r²SCAN+rVV10 run on clean (111) surface of copper, inhibitor layer of methanesulfonic acid (bound by MeSO3H → CH3SO3* + ½ H2), 1.48 nm² periodic slab model (remark: this method missed its lab check on layers' densities and losses) finished: ΔE_rxn per added molecule, 0 → 0.7 nm⁻² = -1.39 eV, ΔE_rxn per added molecule, 0.7 → 1.3 nm⁻² = -1.31 eV, ΔE_rxn per added molecule, 1.3 → 2 nm⁻² = -1.28 eV, ΔE_rxn per added molecule, 2 → 2.7 nm⁻² = -1.29 eV, ΔE_rxn per added molecule, 2.7 → 3.4 nm⁻² = -1.38 eV, ΔE_rxn per added molecule, 3.4 → 4 nm⁻² = -1.36 eV
r²SCAN run on polar orthorhombic (Pca21) HfO2 with Sr on 6.25% of the cation sites and compensating vacancies on 3.12% of the O sites, (111) thin film under 0% epitaxial strain, equal biaxial, one Hf30Sr2O62 SQS supercell, single-domain, Cartesian 1 along the longest lattice vector of the polar cell, 3 along +P with fluorite as the zero of polarization (remark: not checked against measurements) finished: d33,f along the film normal = -3.72 pm/V
ωB97X-D3(BJ) run on gaseous SnF(OH)3⁻, doublet, anion of: fluorotrihydroxotin finished: interatomic distance d(Sn-F) = 2.084 Å, shortest center-to-ligand Sn-O distance = 2.005 Å, center-to-ligand d_max(Sn–O) = 2.057 Å, θ_min(F–Sn–O) = 88 deg, largest ∠F–Sn–O = 173 deg, θ_min(O–Sn–O) = 90 deg
r²SCAN run on polar orthorhombic (Pca21) HfO2 with Nd on 18.8% of the cation sites and compensating vacancies on 4.69% of the O sites, fully relaxed, single Hf26Nd6O61 SQS (remark: not checked against measurements; the polar phase is strongly distorted) finished: VRH bulk modulus = 200 GPa, Hill shear modulus, GH = 89 GPa
TASK on r²SCAN+rVV10 geometries run on shorted MIM capacitor with a wurtzite Al0.67Sc0.33N(0001) dielectric and Al(111) electrodes, 8 cation planes thick, ordered alloy with zigzag chains of the rarer cation, fcc Al strained to fit the film, abrupt single-domain model, with 1/3 N removed and 1/3 O added for each outermost cation at its top interface, polarized toward the top interface (remark: the same calculation in HSE06 missed its lab check; an electrode reconstructed) finished: electron barrier height for polarization directed away from the interface = 1.24 eV, n-type Schottky barrier with polarisation pointing towards the interface = 0.72 eV, EF − EV at the interface that the polarisation points away from = 2.63 eV, hole barrier Φh at the interface with positive bound polarization charge = 3.15 eV
LAK on r²SCAN geometries run on amorphous oxide with a metal composition of In:Ga:Zn = 3:1:2, O atom (bonded to 1 In, 1 Ga and 1 Zn at 1.85 to 2.16 Å), pristine, quenched model 7 (remark: such values missed their lab check; a learned potential made the glass) finished: ¹⁷O quadrupolar coupling constant C_Q = 4.18 MHz
harmonic transition-state theory on r²SCAN+rVV10//rev-vdW-DF2 run on the reaction Al(N(CH3)2)3* → Al(N(CH3)2)2* + N(CH3)2* on Al-terminated RuAl(100) (remark: the same calculation in rev-vdW-DF2 missed its lab check on barriers) finished: base-10 logarithm of the forward reaction rate constant in s⁻¹ at 200 °C = 3.7, base-10 logarithm of the forward reaction rate constant in s⁻¹ at 300 °C = 5.4, base-10 logarithm of the forward reaction rate constant in s⁻¹ at 400 °C = 6.6, 300 °C reverse rate constant per site at unit coverages, log10(k/s⁻¹) = 9.7, base-10 logarithm of the reactive sticking coefficient at 300 °C = 0.0
r²SCAN run on H_i defect in amorphous Sn-Zn oxide, cation ratio Sn:Zn = 1:1, H attached to Zn at a distance of 1.69 Å, q = 0, no O closer to H than the one at 2.32 Å (remark: a learned potential made the glass) finished: net charge on H by Bader partitioning = -0.14 e
B2GP-PLYP-D3(BJ)//ωB97X-D3(BJ) run on the gas-phase ion-pair formation e⁻ + Si3H8 → SiH(SiH3)2⁺ + H⁻ + e⁻ (remark: not checked against measurements) finished: thermochemical reaction threshold ΔE(0 K) = 10.37 eV
a collision-limit estimate on ωB97M(2)//PBE0-D3(BJ) run on gas-phase reaction Mg(NCO)2 → Mg(NCO) + NCO (remark: not checked against measurements) finished: log10 of an upper bound on the high-pressure rate constant in s⁻¹ at 200 °C = -31.1, log10 of an upper bound on the high-pressure rate constant in s⁻¹ at 300 °C = -22.4, log10 of an upper bound on the high-pressure rate constant in s⁻¹ at 400 °C = -16.3
LAK on r²SCAN geometries run on non-crystalline InGaZnO4, In atom (bonded to 6 O; 3.66 Å from the defect) at an O vacancy holding one H (charge -1; as H on metal; the missing O was bonded to 1 In, 2 Ga and 1 Zn; nearest metals Ga at 1.8 Å, Ga at 2.1 Å, In at 2.3 Å, Zn at 2.4 Å and In at 3.7 Å) (remark: such values missed their lab check, which had only other elements; a learned potential made the glass; metals trap two of the electrons, and in HSE06 such forms are almost never as stable as charge +1; the sign means little, as η is near 1) finished: ¹¹⁵In C_Q = 214 MHz
ωB97M-V//ωB97X-D3(BJ) run on the gas-phase dissociative electron attachment e⁻ + ZnEt(iPr) → ZnEt⁻ + iPr (remark: not checked against measurements) finished: thermochemical reaction threshold ΔE(0 K) = 1.81 eV